{"formula": "(1̄11)-oriented monoclinic HfO₂ after surface hydroxylation (2.3 × 10¹⁴ terminal and 2.3 × 10¹⁴ bridging OH groups/cm²)", "case": "surface O atom (bonded to 2 Hf; accepting an H bond from N; 0.7 Å below the adsorbate-free surface's top heavy atom) beside reacted Sn(NMe2)4 (turned into C8H25N4Sn (with H from the slab, on Hf and O)), adsorbate coverage of 0.76 per nm²", "xc": "HSE06 ΔSCF on r²SCAN+rVV10 geometries", "remark": "its lab check passed, but had no case like this; other products may be lower", "core-level O 1s binding energy (from the vacuum level of the adsorbate-free surface, calibrated to one measured line) [eV]": 534.31, "core-level O 1s binding-energy shift (relative to the substrate's own line) [eV]": -0.89}
{"formula": "hydroxylated α-Al2O3(0001), with 15.3 bridging OH per nm²", "case": "surface O atom (bonded to H and 2 Al, and to Ga of the adsorbate; donating 2 H bonds to O; 0.1 Å above the adsorbate-free surface's top heavy atom) beside the adsorbed product of the step O-H* + GaMe3 → O-GaMe2* + CH4, coverage 0.73 per nm²", "xc": "HSE06 ΔSCF on r²SCAN+rVV10 geometries", "remark": "its lab check passed, but had no case like this; the product may have lower forms", "core-level O 1s binding energy (from the vacuum level of the adsorbate-free surface, calibrated to one measured line) [eV]": 535.93, "core-level O 1s binding-energy shift (relative to the substrate's own line) [eV]": 1.77}
{"formula": "α-cristobalite SiO₂(101) surface with 4.9 single silanol groups per nm²", "case": "surface O atom (bonded to Si, and to Hf of the adsorbate; 0.3 Å below the adsorbate-free surface's top heavy atom) beside the adsorbed product of the step O-Hf(NEtMe)3* + H2O → O-Hf(NEtMe)2(OH)* + HNEtMe (earlier: Hf(NEtMe)4 binds at O-H and loses NEtMe as HNEtMe), adsorbate coverage of 0.61 per nm²", "xc": "PBEsol ΔSCF on r²SCAN+rVV10 geometries", "remark": "its lab check passed, but had no case like this; the product may have lower forms", "core-level O 1s binding energy (from the vacuum level of the adsorbate-free surface, calibrated to one measured line) [eV]": 536.43, "core-level O 1s binding-energy shift (relative to the substrate's own line) [eV]": -1.51}
{"formula": "TiN(001)/a-HfO₂/a-SiO₂/TiN(001) with 1.7 nm⁻² of excess O", "case": "O atom (bonded to 1 Si at 1.62 Å and 1 Ti at 1.84 Å with an angle of 133°; 2.0 Å into the amorphous SiO2 from the electrode's outer plane) in a stack", "xc": "LAK ΔSCF on r²SCAN geometries", "remark": "atoms' shifts narrowly missed their lab check; one small model of the interface; the oxide's binding energies are probably too high", "core-level O 1s binding energy (from the Fermi level, calibrated to one measured line) [eV]": 530.34}